First-principles data

crystal & symmetry & theory & remark & E$_{mix}$ (ref. Y$_4$Ir$_2$Pd and Y$_4$Co$_2$Pd, both R-3m) [meV atom⁻¹] \\
\hline
Y$_4$CoIrPd & #10 & vdW-DF-C09 & doubtful: it includes the strain energy of another functional's geometry & 3.887 \\